{"formula": "CsRb3Pd2H8", "sg": "P-4", "xc": "TPSS", "remark": "doubtful: it includes the strain energy of another functional's geometry", "mixing energy relative to Cs2PdH4 and Rb2PdH4 in the P42/mnm structure [meV atom⁻¹]": 2.313}
{"formula": "CsRbPdH4", "sg": "P-4n2", "xc": "SOGGA", "remark": "doubtful: it includes the strain energy of another functional's geometry", "mixing energy relative to Cs2PdH4 and Rb2PdH4 in the P42/mnm structure [meV atom⁻¹]": 5.304}